At the transition-state theory on ωB97M-V//r2SCAN+rVV10 level, the reaction O-H* + HfCl4 → O-HfCl3* + HCl on dried a-SiO₂ substrate with strained Si exposed at the surface and free OH at 1.4 groups/nm² (A = 1.45 nm², P = 10 Pa) (remark: r2SCAN+rVV10 missed its lab check on sticking probabilities; a lower path may exist; one patch of a glass that a learned potential made; the slab has a lower form; with estimated vibrations) shows a log10(r_net / s⁻¹) per site at 150 °C, competing reactions neglected of 1.3, a log10(r_net / s⁻¹) per site at 250 °C, competing reactions neglected of 2.0, a log10(r_net / s⁻¹) per site at 350 °C, competing reactions neglected of 1.6 and a log10(r_net / s⁻¹) per site at 450 °C, competing reactions neglected of 1.4. According to transition-state theory on ωB97M-V//r2SCAN+rVV10, the reaction N-H* + Ru(tmm)(CO)3 → N-Ru(CO)3(tmm·H)* (Ru(tmm)(CO)3 = tricarbonyl(trimethylenemethane)ruthenium) on β-Si3N4(0001) with 6.0 Si-H and 6.0 NH per nm² (1.50 nm² cell, gas at 10 Pa) (remark: r2SCAN+rVV10 missed its lab check on sticking probabilities; with estimated vibrations) has a log10(r_net / s⁻¹) per site at 150 °C, competing reactions neglected of -30.4, a log10(r_net / s⁻¹) per site at 250 °C, competing reactions neglected of -24.9, a log10(r_net / s⁻¹) per site at 350 °C, competing reactions neglected of -21.2 and a log10(r_net / s⁻¹) per site at 450 °C, competing reactions neglected of -18.4. At the transition-state theory on HSE06-D3(BJ)//r2SCAN+rVV10 level, the reaction WF5* + H2 → WHF4* + HF on non-crystalline HfO₂ with 6.7 OH nm⁻², on which O-H* + WF₆ → O-WF₅* + HF has taken place (A = 1.19 nm², P = 10 Pa) (remark: not checked against measurements; one patch of a glass that a learned potential made; the precursor's own reaction is doubtful) shows a log10(r_net / s⁻¹) per site at 150 °C, competing reactions neglected of -17.0, a log10(r_net / s⁻¹) per site at 250 °C, competing reactions neglected of -13.4, a log10(r_net / s⁻¹) per site at 350 °C, competing reactions neglected of -10.9 and a log10(r_net / s⁻¹) per site at 450 °C, competing reactions neglected of -9.1. At the transition-state theory on HSE06-D3(BJ)//r2SCAN+rVV10 level, the reaction MoO2Cl2 → MoO2Cl* + Cl* at a full inhibitor layer of butanethiol (bound by BuSH + OH* → C4H9S* + H2O; 5.8 per nm²) on hydroxylated (0001) surface of hexagonal La₂O₃ with 10.0 OH groups per nm² (A = 1.20 nm², P = 10 Pa) (remark: not checked against measurements; from a constrained structure, not a true saddle; includes a rearrangement of the surface; other bonds change too; the product can fall back, so it assumes a further step that takes 1 s; the slab has a lower form; the surface has many forms, and lower ones may exist; with estimated vibrations) shows a log10(r_net / s⁻¹) per site at 250 °C, competing reactions neglected of -23.5, a log10(r_net / s⁻¹) per site at 400 °C, competing reactions neglected of -21.5 and a log10(r_net / s⁻¹) per site at 550 °C, competing reactions neglected of -20.2. At the transition-state theory on r2SCAN+rVV10 level, the reaction [C11H26NSi]* + HfCp(NMe2)3 → NMe2* + [C11H26NSi]Hf(C5H5)(NMe2)2* (HfCp(NMe2)3 = (cyclopentadienyl)tris(dimethylamido)hafnium) at a full inhibitor layer of (dimethylamino)dimethyl(octyl)silane (bound by SiMe2(nOct)(NMe2) → SiC12H28N* + ½ H2; 1.9 per nm²), less one molecule per cell, on clean Ru(0001) (A = 1.57 nm², P = 10 Pa) (remark: not checked against measurements; from a constrained structure, not a true saddle; the final products' energy is unknown; the reference layer relaxed to a lower form; with estimated vibrations) shows a log10(r_net / s⁻¹) per site at 150 °C, competing reactions neglected of -29.9, a log10(r_net / s⁻¹) per site at 250 °C, competing reactions neglected of -24.8 and a log10(r_net / s⁻¹) per site at 350 °C, competing reactions neglected of -21.9. At the transition-state theory on rev-vdW-DF2//r2SCAN+rVV10 level, the reaction Ru(tmm)(CO)3 → Ru(tmm)(CO)2* + CO* (with further changes of bonds; Ru(tmm)(CO)3 = tricarbonyl(trimethylenemethane)ruthenium) on CoSi₂(111) terminating in a Si-Co-Si sandwich layer, without adsorbates (A = 1.10 nm², P = 10 Pa) (remark: this method missed its lab check on sticking probabilities; a higher saddle may lie on the way; a lower path may exist; a lower, reacted state exists; includes a rearrangement of the surface; other bonds change too; the adsorbed molecule has a nearly broken bond; the product can fall back, so it assumes a further step that takes 1 s) shows a log10(r_net / s⁻¹) per site at 150 °C, competing reactions neglected of 0.0, a log10(r_net / s⁻¹) per site at 250 °C, competing reactions neglected of 0.1, a log10(r_net / s⁻¹) per site at 350 °C, competing reactions neglected of 0.2 and a log10(r_net / s⁻¹) per site at 450 °C, competing reactions neglected of 0.2. According to transition-state theory on r2SCAN+rVV10, the reaction C2H5S2* → C2H4S + S* + H* at a full inhibitor layer of 1,2-ethanedithiol (bound by ethanedithiol → C2H5S2* + ½ H2; 3.4 per nm²) on bare TiN(100) surface (supercell area of 1.78 nm²) (remark: this method missed its lab check on layers' densities and losses; faster ways of decomposing weren't searched; with estimated vibrations) has a log10(r_net / s⁻¹) per site at 150 °C, competing reactions neglected of -13.3, a log10(r_net / s⁻¹) per site at 250 °C, competing reactions neglected of -7.8, a log10(r_net / s⁻¹) per site at 350 °C, competing reactions neglected of -4.1 and a log10(r_net / s⁻¹) per site at 450 °C, competing reactions neglected of -1.5. At the transition-state theory on rev-vdW-DF2//r2SCAN+rVV10 level, the reaction Ru(tmm)(CO)3 → Ru(CO)3* + tmm* (Ru(tmm)(CO)3 = tricarbonyl(trimethylenemethane)ruthenium) at a full inhibitor layer of butyltrihydroxysilane (bound by Si(nBu)(OH)3 → SiC4H11O3* + ½ H2; 5.4 per nm²), less one molecule per cell, on clean Cu(111) (A = 1.48 nm², P = 10 Pa) (remark: not checked against measurements; a lower path may exist; a surface atom is drawn up, over an unknown barrier; from a constrained structure, not a true saddle; its electronic state is in doubt; the final products' energy is unknown; the inhibitors move aside, over an unknown barrier; the reference layer relaxed to a lower form; with estimated vibrations) shows a log10(r_net / s⁻¹) per site at 150 °C, competing reactions neglected of -45.7, a log10(r_net / s⁻¹) per site at 250 °C, competing reactions neglected of -37.0 and a log10(r_net / s⁻¹) per site at 350 °C, competing reactions neglected of -31.1. At the transition-state theory on r2SCAN+rVV10 level, the reaction Si-H* + Ru(EtCp)2 → Si-Ru(EtCp)* + EtCpH (Ru(EtCp)2 = bis(ethylcyclopentadienyl)ruthenium) at a full inhibitor layer of butanethiol (bound by BuSH + NH2* → C4H9S* + NH3; 3.4 per nm²) on Si(100)-(2×1), with one NH2 and one H on each dimer, and every NH2 on the same side of the row (1.18 nm² cell, gas at 10 Pa) (remark: not checked against measurements; with estimated vibrations) shows a log10(r_net / s⁻¹) per site at 150 °C, competing reactions neglected of -26.3, a log10(r_net / s⁻¹) per site at 250 °C, competing reactions neglected of -21.9 and a log10(r_net / s⁻¹) per site at 350 °C, competing reactions neglected of -18.9. At the transition-state theory on optB88-vdW//r2SCAN+rVV10 level, the reaction Ru(cymene)(chd) → C16H21Ru* + H* (by C-H scission; Ru(cymene)(chd) = (1,3-cyclohexadiene)(p-cymene)ruthenium) on clean Mo(110) (A = 1.12 nm², P = 10 Pa) (remark: r2SCAN+rVV10 missed its lab check on sticking probabilities; assumes that the H is carried off; crowded by its periodic images; the adsorbed molecule has a nearly broken bond) shows a log10(r_net / s⁻¹) per site at 150 °C, competing reactions neglected of -7.9, a log10(r_net / s⁻¹) per site at 250 °C, competing reactions neglected of -3.9, a log10(r_net / s⁻¹) per site at 350 °C, competing reactions neglected of -1.3 and a log10(r_net / s⁻¹) per site at 450 °C, competing reactions neglected of 0.7. At the transition-state theory on optB88-vdW//r2SCAN+rVV10 level, the reaction O-[C3H9Si]* + HfCl4 → O-HfCl3* + [C3H9Si]Cl at a full inhibitor layer of (dimethylamino)trimethylsilane (bound by SiMe3(NMe2) + H* → SiC3H9* + C2H7N; 2.8 per nm²), less one molecule per cell, on wurtzite CoO(0001) with 5.7 bridging OH per nm² (a model of cobalt's native oxide) (1.40 nm² cell, gas at 10 Pa) (remark: not checked against measurements; a higher saddle may lie on the way; from a constrained structure, not a true saddle; this method nearly closes the oxide's gap; with estimated vibrations) shows a log10(r_net / s⁻¹) per site at 150 °C, competing reactions neglected of -14.0, a log10(r_net / s⁻¹) per site at 250 °C, competing reactions neglected of -8.8 and a log10(r_net / s⁻¹) per site at 350 °C, competing reactions neglected of -5.3. At the transition-state theory on r2SCAN+rVV10 level, the reaction Si2Cl6 → Si(SiCl3)Cl2* + Cl* at a full inhibitor layer of butanethiol (bound by BuSH → C4H9S* + ½ H2; 6.1 per nm²) on bare W(110) (1.48 nm² cell, gas at 10 Pa) (remark: not checked against measurements; from a constrained structure, not a true saddle; the final products' energy is unknown; the inhibitors move aside, over an unknown barrier; with estimated vibrations) shows a log10(r_net / s⁻¹) per site at 250 °C, competing reactions neglected of -26.7, a log10(r_net / s⁻¹) per site at 400 °C, competing reactions neglected of -20.9 and a log10(r_net / s⁻¹) per site at 550 °C, competing reactions neglected of -17.2. According to transition-state theory on r2SCAN+rVV10, the reaction Ru(EtCp)(dmpd) → Ru(EtCp)* + dmpd* (Ru(EtCp)(dmpd) = (2,4-dimethylpentadienyl)(ethylcyclopentadienyl)ruthenium) on bare C54-phase TiSi₂(001) (A = 1.57 nm², P = 10 Pa) (remark: this method missed its lab check on sticking probabilities; a higher saddle may lie on the way; the adsorbed molecule has a nearly broken bond; the saddle may be that of another motion; the slab has a lower form) has a log10(r_net / s⁻¹) per site at 150 °C, competing reactions neglected of 4.2, a log10(r_net / s⁻¹) per site at 250 °C, competing reactions neglected of 4.1, a log10(r_net / s⁻¹) per site at 350 °C, competing reactions neglected of 4.0 and a log10(r_net / s⁻¹) per site at 450 °C, competing reactions neglected of 3.8. At the transition-state theory on rev-vdW-DF2//r2SCAN+rVV10 level, the reaction O-[C3H9Si]* + Ru(EtCp)2 → O-Ru(EtCp)* + [C3H9Si]EtCp (Ru(EtCp)2 = bis(ethylcyclopentadienyl)ruthenium) at a full inhibitor layer of (dimethylamino)trimethylsilane (bound by SiMe3(NMe2) + H* → SiC3H9* + C2H7N; 2.8 per nm²) on hydroxylated wurtzite ZnO(0001), with 5.6 bridging OH per nm² (1.44 nm² cell, gas at 10 Pa) (remark: not checked against measurements; from a constrained structure, not a true saddle; the final products' energy is unknown; the polar slab has an unscreened field; with estimated vibrations) shows a log10(r_net / s⁻¹) per site at 150 °C, competing reactions neglected of -67.1, a log10(r_net / s⁻¹) per site at 250 °C, competing reactions neglected of -54.4 and a log10(r_net / s⁻¹) per site at 350 °C, competing reactions neglected of -45.8. At the transition-state theory on r2SCAN+rVV10 level, the reaction Ru(EtCp)2 → C14H17Ru* + H* (by C-H scission; Ru(EtCp)2 = bis(ethylcyclopentadienyl)ruthenium) at a full inhibitor layer of (dimethylamino)trimethylsilane (bound by SiMe3(NMe2) + H* → SiC3H9* + C2H7N; 2.7 per nm²), less one molecule per cell, on amorphous MoO₃ slab with a surface OH density of 4.1 per nm², modeling the native oxide on molybdenum (A = 1.46 nm², P = 10 Pa) (remark: not checked against measurements; a lower path may exist; a surface atom is drawn up, over an unknown barrier; from a constrained structure, not a true saddle; one patch of a glass that a learned potential made; the product can fall back, so it assumes a further step that takes 1 s; with estimated vibrations) shows a log10(r_net / s⁻¹) per site at 150 °C, competing reactions neglected of -11.9, a log10(r_net / s⁻¹) per site at 250 °C, competing reactions neglected of -12.3 and a log10(r_net / s⁻¹) per site at 350 °C, competing reactions neglected of -12.5. At the transition-state theory on HSE06-D3(BJ)//r2SCAN+rVV10 level, the reaction [C2H3O2]* + Mo(PhEt)2 → [C2H3O2]Mo(PhEt)* + PhEt (Mo(PhEt)2 = bis(ethylbenzene)molybdenum) at a full inhibitor layer of acetic acid (bound by AcOH + OH* → C2H3O2* + H2O; 5.4 per nm²) on amorphous Al2O3 with 7.2 OH per nm² (1.11 nm² cell, gas at 10 Pa) (remark: not checked against measurements; an unconfirmed saddle; one patch of a glass that a learned potential made; the reference layer relaxed to a lower form; the slab has a lower form; with estimated vibrations) shows a log10(r_net / s⁻¹) per site at 150 °C, competing reactions neglected of -11.7. According to transition-state theory on optB88-vdW//r2SCAN+rVV10, the reaction SiMe3(NMe2) → C5H14NSi* + H* (by C-H scission, on the surface's metal atoms; SiMe3(NMe2) = (dimethylamino)trimethylsilane) on pristine cubic TaN(100), distorted (A = 1.54 nm², P = 10 Pa) (remark: r2SCAN+rVV10 missed its lab check on sticking probabilities; a structure isn't fully relaxed; its electronic state is in doubt; the ideal slab's distortion is peculiar to this cell) has a log10(r_net / s⁻¹) per site at 150 °C, competing reactions neglected of 3.1, a log10(r_net / s⁻¹) per site at 250 °C, competing reactions neglected of 1.8, a log10(r_net / s⁻¹) per site at 350 °C, competing reactions neglected of 1.0 and a log10(r_net / s⁻¹) per site at 450 °C, competing reactions neglected of 0.4. At the transition-state theory on optB88-vdW//r2SCAN+rVV10 level, the reaction O-H* + MoF6 → O-MoF5* + HF on hydroxylated rutile SnO₂(110), with 4.7 terminal OH and 4.7 bridging OH per nm² (A = 1.29 nm², P = 10 Pa) (remark: r2SCAN+rVV10 missed its lab check on sticking probabilities; a lower path may exist; a proton moves first, over the path's highest saddle; includes a surface proton's move; other bonds change too; sensitive to the slab's thickness) shows a log10(r_net / s⁻¹) per site at 150 °C, competing reactions neglected of 2.4, a log10(r_net / s⁻¹) per site at 250 °C, competing reactions neglected of 1.8, a log10(r_net / s⁻¹) per site at 350 °C, competing reactions neglected of 1.4 and a log10(r_net / s⁻¹) per site at 450 °C, competing reactions neglected of 1.1. At the transition-state theory on HSE06-D3(BJ)//r2SCAN+rVV10 level, the reaction Ge-H* + Ru(tmm)(CO)3 → Ge-Ru(CO)3(tmm·H)* (Ru(tmm)(CO)3 = tricarbonyl(trimethylenemethane)ruthenium) at a full inhibitor layer of (dimethylamino)trimethylsilane (bound by SiMe3(NMe2) + H* → SiC3H9* + C2H7N; 3.3 per nm²) on Si0.5Ge0.5(100), with OH on each dimer's Si and H on its Ge, on alternate sides of the row (1.22 nm² cell, gas at 10 Pa) (remark: not checked against measurements; a structure isn't fully relaxed; from a constrained structure, not a true saddle; one random arrangement of the alloy; the final products' energy is unknown; with estimated vibrations) shows a log10(r_net / s⁻¹) per site at 150 °C, competing reactions neglected of -50.4, a log10(r_net / s⁻¹) per site at 250 °C, competing reactions neglected of -41.0 and a log10(r_net / s⁻¹) per site at 350 °C, competing reactions neglected of -34.5. At the transition-state theory on rev-vdW-DF2//r2SCAN+rVV10 level, the reaction O-H* + Mo(PhEt)2 → O-Mo(PhEt)(PhEt·H)* (Mo(PhEt)2 = bis(ethylbenzene)molybdenum) on amorphous WO3 with 4.1 OH per nm² (a model of tungsten's native oxide) (1.46 nm² cell, gas at 10 Pa) (remark: this method missed its lab check on sticking probabilities; a lower path may exist; a spin crossing wasn't calculated; an electron probably moves on adsorption; one patch of a glass that a learned potential made; the adsorbed molecule is an ion; the path runs on past a lower product; the path was followed in a higher electronic state; the product can fall back, so it assumes a further step that takes 1 s; with estimated vibrations) shows a log10(r_net / s⁻¹) per site at 150 °C, competing reactions neglected of -8.9, a log10(r_net / s⁻¹) per site at 250 °C, competing reactions neglected of -9.1, a log10(r_net / s⁻¹) per site at 350 °C, competing reactions neglected of -10.2 and a log10(r_net / s⁻¹) per site at 450 °C, competing reactions neglected of -11.1. At the transition-state theory on r2SCAN+rVV10 level, the reaction Ru(tmm)(CO)3 → Ru(tmm)(CO)2* + CO* (Ru(tmm)(CO)3 = tricarbonyl(trimethylenemethane)ruthenium) at a full inhibitor layer of (dimethylamino)trimethylsilane (bound by SiMe3(NMe2) → SiC5H14N* + ½ H2; 2.0 per nm²) on clean Co(0001) (A = 1.47 nm², P = 10 Pa) (remark: not checked against measurements; from a constrained structure, not a true saddle; the inhibitors move aside, over an unknown barrier; the product can fall back, so it assumes a further step that takes 1 s; the top may be a constrained point on the way into the layer; with estimated vibrations) shows a log10(r_net / s⁻¹) per site at 150 °C, competing reactions neglected of 3.1, a log10(r_net / s⁻¹) per site at 250 °C, competing reactions neglected of 2.3 and a log10(r_net / s⁻¹) per site at 350 °C, competing reactions neglected of 0.3. According to transition-state theory on r2SCAN+rVV10, the reaction O-H* + RuO4 → O-RuO3(OH)* on GaN(0001), with OH on three in four of the top Ga atoms and H2O on the rest (1.05 nm² cell, gas at 10 Pa) (remark: this method missed its lab check on sticking probabilities; a higher saddle may lie on the way; a lower path may exist; other bonds change too; the polar slab has an unscreened field; the product can fall back, so it assumes a further step that takes 1 s; the slab has a lower form) has a log10(r_net / s⁻¹) per site at 150 °C, competing reactions neglected of -17.1, a log10(r_net / s⁻¹) per site at 250 °C, competing reactions neglected of -16.3, a log10(r_net / s⁻¹) per site at 350 °C, competing reactions neglected of -15.8 and a log10(r_net / s⁻¹) per site at 450 °C, competing reactions neglected of -15.4. According to transition-state theory on HSE06-D3(BJ)//r2SCAN+rVV10, the reaction Ru(acac)2* + H2 → RuH(acac)* + Hacac on amorphous TiO2 with 4.1 OH per nm², carrying the product of O-H* + Ru(acac)3 → O-Ru(acac)2* + Hacac (A = 1.46 nm², P = 10 Pa) (remark: not checked against measurements; one patch of a glass that a learned potential made; the precursor's own reaction is doubtful; the saddle covers only part of the step) has a log10(r_net / s⁻¹) per site at 150 °C, competing reactions neglected of -13.1, a log10(r_net / s⁻¹) per site at 250 °C, competing reactions neglected of -9.9, a log10(r_net / s⁻¹) per site at 350 °C, competing reactions neglected of -7.8 and a log10(r_net / s⁻¹) per site at 450 °C, competing reactions neglected of -6.2. According to transition-state theory on HSE06-D3(BJ)//r2SCAN+rVV10, the reaction O-H* + Zr(NMe2)4 → O-Zr(NMe2)3* + HNMe2 (Zr(NMe2)4 = tetrakis(dimethylamido)zirconium) at a full inhibitor layer of butanethiol (bound by BuSH + OH* → C4H9S* + H2O; 3.0 per nm²), less one molecule per cell, on hydroxylated monoclinic ZrO2(-111), with 4.5 bridging OH per nm² (1.33 nm² cell, gas at 10 Pa) (remark: not checked against measurements; an unconfirmed saddle; other bonds change too; with estimated vibrations) has a log10(r_net / s⁻¹) per site at 150 °C, competing reactions neglected of 4.2, a log10(r_net / s⁻¹) per site at 250 °C, competing reactions neglected of 3.2 and a log10(r_net / s⁻¹) per site at 350 °C, competing reactions neglected of 1.4. According to transition-state theory on r2SCAN+rVV10, the reaction MoO2Cl2 → MoOCl2* + O* at a full inhibitor layer of aniline (bound by aniline → C6H6N* + H*; 2.7 per nm²), less one molecule per cell, on adsorbate-free (010) face of NiSi (Miller indices referred to the Pnma cell with b shortest) (A = 1.13 nm², P = 10 Pa) (remark: not checked against measurements; the product can fall back, so it assumes a further step that takes 1 s; the slab has a lower form; with estimated vibrations) has a log10(r_net / s⁻¹) per site at 250 °C, competing reactions neglected of -5.5, a log10(r_net / s⁻¹) per site at 400 °C, competing reactions neglected of -4.3 and a log10(r_net / s⁻¹) per site at 550 °C, competing reactions neglected of -3.5.